Computed values

HCHO(ads) → CH2(ads) + O(ads) on Me-amd-precovered (3.1 nm⁻²) Ru(0001), 1.59 nm² cell, Me-amd: N,N'-dimethylacetamidinate | rev-vdW-DF2 | transition-state C–O bond length for the bond being broken: 1.96 angstrom | ν_imag of the transition state (magnitude, slab frozen): 463 cm⁻¹ | net Bader charge on the adsorbate in the activated complex: -0.98 e | zero-point energy correction to the forward activation energy: -0.01 eV
loss of one O atom from adsorbed CH2CO to the Ir(100) surface, leaving CH2C* and O* | rev-vdW-DF2 | transition-state C–O bond length for the bond being broken: 2.06 angstrom | ν_imag of the transition state (magnitude, slab frozen): 396 cm⁻¹ | net Bader charge on the adsorbate in the activated complex: -0.83 e | zero-point energy correction to the forward activation energy: -0.07 eV
CO2* → CO* + O* on the Al-terminated Ni2Al3(10-11) surface | rev-vdW-DF2 | transition-state C–O bond length for the bond being broken: 1.49 angstrom | ν_imag of the transition state (magnitude, slab frozen): 103 cm⁻¹ | net Bader charge on the adsorbate in the activated complex: -1.99 e | zero-point energy correction to the forward activation energy: -0.04 eV
cyclo[C(CH2CH3)CH(O)CHCHCH](ad) → C5H4Et(ad) + O(ad) on rhodium (100) | rev-vdW-DF2 | transition-state C–O bond length for the bond being broken: 2.02 angstrom | ν_imag of the transition state (magnitude, slab frozen): 367 cm⁻¹ | net Bader charge on the adsorbate in the activated complex: -0.77 e | zero-point energy correction to the forward activation energy: -0.09 eV